First-principles data

Mo₃Al [Pm-3n, No. 223], K diffusion by exchange with a vacancy, Mo-site substitutional–vacancy pair, vacancy also on the Mo site by r2SCAN meta-GGA => Bader charge of K (in the lowest state) 0.55 e, magnetic moment of K (in the lowest state) 0 μB, relaxation volume (in the lowest state) 6.7 Å³, shortest K-Al distance (in the lowest state) 2.71 Å, shortest K-Mo distance (in the lowest state) 2.95 Å